Within RPBE + a wind-force scattering model, the migration of a substitutional Mg impurity atom into a neighboring V_Ru in Ru (space group No. 194) (2.64 Å jump with fractional vector 0.33, 0.67, 0.5) (remark: the same calculation in r2SCAN missed its lab check; its sign is often wrong in transition metals) is found to have a wind effective charge–resistivity product K for current along the hop direction (negative if the atom is pushed with the electrons) of 43 uOhm cm. The migration of a substitutional Ta impurity atom into a neighboring V_Au in Au (space group No. 225) (2.92 Å jump with fractional vector 0, 0.5, 0.5) was studied in RPBE + a wind-force scattering model (remark: the same calculation in r2SCAN missed its lab check; may depend on the cell's size), where its wind effective charge–resistivity product K for current along the hop direction (negative if the atom is pushed with the electrons) equals -734 uOhm cm. The migration of a lattice Al atom into a neighboring V_Al site in Mo3Al8 (space group No. 12) (2.71 Å jump with fractional vector 0.26, 0, -0.08, from the 4i Al site whose nearest neighbor is Al at 2.68 Å to an equivalent one, cell with β = 101°) was studied in r2SCAN + a wind-force scattering model (remark: this method missed its lab check; the scattering model may not suit this case; may be far off, as the crystal has few carriers; its sign is often wrong in transition metals), where its wind effective charge–resistivity product K for current along the hop direction (negative if the atom is pushed with the electrons) equals 4271 uOhm cm. Within PBEsol + a wind-force scattering model, the migration of a lattice Cu atom into a neighboring V_Cu site in AlCu (space group No. 12) (2.63 Å jump with fractional vector -0.15, 0, -0.47, from the 4i Cu site whose nearest neighbor is Al at 2.38 Å to the 4i Cu site whose nearest neighbor is Al at 2.49 Å, cell with β = 125°) (remark: the same calculation in r2SCAN missed its lab check) is found to have a wind effective charge–resistivity product K for current along the hop direction (negative if the atom is pushed with the electrons) of -87 uOhm cm. Within LAK + a wind-force scattering model, the migration of a lattice Si atom into a neighboring V_Si site in Rh2Si (space group No. 62) (3.46 Å jump with fractional vector -0.5, 0, -0.29) (remark: the same calculation in r2SCAN missed its lab check; its sign is often wrong in transition metals) is found to have a wind effective charge–resistivity product K for current along the hop direction (negative if the atom is pushed with the electrons) of 151 uOhm cm. Within RPBE + a wind-force scattering model, the migration of a lattice Hf atom into a neighboring V_Hf site in AlHf (space group No. 63) (4.27 Å jump with fractional vector 0, 0, 1) (remark: the same calculation in r2SCAN missed its lab check; another atom leaves its site on the way; its sign is often wrong in transition metals) is found to have a wind effective charge–resistivity product K for current along the hop direction (negative if the atom is pushed with the electrons) of -397 uOhm cm. The migration of a substitutional Al impurity atom into a neighboring V_Ta in Ta (space group No. 229) (2.86 Å jump with fractional vector 0.5, 0.5, 0.5) was studied in RPBE + a wind-force scattering model (remark: the same calculation in r2SCAN missed its lab check; its sign is often wrong in transition metals), where its wind effective charge–resistivity product K for current along the hop direction (negative if the atom is pushed with the electrons) equals 74 uOhm cm. The jump of one solute Pt atom into a neighboring Ir vacancy in Ir (space group Fm-3m) (2.72 Å jump with fractional vector 0, 0.5, 0.5) was studied in RPBE + a wind-force scattering model (remark: the same calculation in r2SCAN missed its lab check; the calculated sign isn't robust; its sign is often wrong in transition metals), where its wind effective charge–resistivity product K for current along the hop direction (negative if the atom is pushed with the electrons) equals -1 uOhm cm.